DFT results

Formula & System & Functional & Remark & Result \\
\hline
Cu2O(100) with 5.6 bridging OH per nm² (a model of copper's native oxide) & reaction O-H* + Ru(EtCp)(dmpd) → O-Ru(EtCp)* + Hdmpd (Ru(EtCp)(dmpd) = (2,4-dimethylpentadienyl)(ethylcyclopentadienyl)ruthenium), 1.43 nm² cell, gas at 10 Pa & transition-state theory on r²SCAN+rVV10 & this method missed its lab check on sticking probabilities; crowded by its periodic images; the saddle may be that of another motion & Arrhenius activation energy of the reaction from the adsorbed state at 250 °C 1.15 eV; base-10 logarithm of the Arrhenius A factor for reaction from the adsorbed precursor state in s⁻¹ at 250 °C 12.1; log10 of the rate constant from the adsorbed state in s⁻¹ at 250 °C 1.0 \\
amorphous indium zinc oxide with an atomic In:Zn ratio of 1:3 & Zn atom (bonded to 4 O; 3.90 Å from the defect) at interstitial H (charge -1; as H on metal; nearest metals Zn at 1.7 Å, Zn at 1.7 Å, In at 2.6 Å, Zn at 2.8 Å and Zn at 3.0 Å) & HSE06 on r²SCAN geometries & such values missed their lab check; a learned potential made the glass; usually not the lowest form at this charge; includes a lasting rearrangement of the glass & ⁶⁷Zn quadrupole coupling constant (C_Q) 19.2 MHz \\
bare Ru(0001) surface & reaction Ru(EtCp)2 → C14H17Ru* + H* (by C-H scission; Ru(EtCp)2 = bis(ethylcyclopentadienyl)ruthenium) at a full inhibitor layer of trimethylamine (bound by NMe3 → C3H8N* + ½ H2; 3.2 per nm²), 1.57 nm² cell & optB88-vdW//r²SCAN+rVV10 & not checked against measurements; an unconfirmed saddle & transition-state energy referenced to the reactants at infinite separation 0.48 eV; activation energy from the adsorbed state 1.43 eV; shift of the transition-state energy by the inhibitor, inhibited less uninhibited surface, each at its best site 2.16 eV \\
a-SiO$_2$ with 4.1 OH/nm² & reaction O-H* + Si(nPr)(OMe)3 → O-Si(OMe)3* + C3H8 (first ligand exchange), 1.45 nm² cell & transition-state theory on ωB97M-V//r²SCAN+rVV10 & r2SCAN+rVV10 missed its lab check on barriers; one patch of a glass that a learned potential made & log10(k/s⁻¹) from the adsorbed state at 100 °C -17.4; log10(k/s⁻¹) from the adsorbed state at 200 °C -11.0; log10(k/s⁻¹) from the adsorbed state at 300 °C -6.9; log10(k/s⁻¹) from the adsorbed state at 400 °C -4.0 \\
cubic diamond (C) & $\mathrm{Cd_{C}}$ defect, charge -2, no free-carrier scattering, 1e20 defects/cm³ & r²SCAN + T-matrix and Boltzmann transport & this method missed its lab check on dopants that give free carriers & κ$_{lat}$ at room temperature with the defects modeled as pure mass disorder 533 W m-1 K-1; LTC at room temperature with the defect modelled solely by changes in interatomic force constants 798 W m-1 K-1 \\
single Cu adatom on Mo(110) with 0.25 ML Si substituted into the top layer & - & RPBE & the same calculation in r2SCAN+rVV10 missed its lab check on metal adatoms; the added element's arrangement is assumed & ΔE$_{ads}$ from the free atom (negative = exothermic) -2.790 eV \\
gas-phase dissociative electron attachment e⁻ + Mo(NtBu)2H2 → Mo(NtBu)H2⁻ + NtBu & - & r²SCAN-D4//ωB97X-D3(BJ) & not checked against measurements; the double hybrid and the other functionals disagree & thermodynamic energy threshold E$_{thr}$ at 0 K 3.97 eV \\
CCHCHC(C)O(ads) → CHCHC(ads) + CCO(ads) on Rh(211) & - & harmonic transition-state theory on optB88-vdW//rev-vdW-DF2 & the same calculation in rev-vdW-DF2 missed its lab check on barriers & log10 of the forward rate coefficient in s⁻¹ at 200 °C 3.1; log10 of the forward rate coefficient in s⁻¹ at 300 °C 5.0; log10 of the forward rate coefficient in s⁻¹ at 400 °C 6.3; log10 of the backward rate constant in site⁻¹ s⁻¹ at 300 °C and unit coverages 2.8 \\